Computed values

the reaction CH2CHCH(CH2)O* → CH2CHCHCH2* + O* on Ir(111) / rev-vdW-DF2 (remark: this method missed its lab check) / forward activation barrier from the adsorbed reactant: 1.01 eV